Calculated properties

Sc2TiZn6 (P6/mmm) by DFT-r2SCAN => mean atomic volume 16.3 Å^3/atom
osmium oxide pentafluoride (OsOF5) (Pna21) by r2SCAN+rVV10 => c-axis hole mass m_h,c 21 m0